Simulation summary

At the PBEsol at r²SCAN's lattice level, the (Sn_Si–C_Si) defect complex in diamond cubic silicon (Fd3̄m) (charge 0, C3v symmetry, local vibrational mode: the 2nd highest of 2) shows a harmonic frequency calculated in the 64-atom host supercell with one k-point of 550 cm^-1.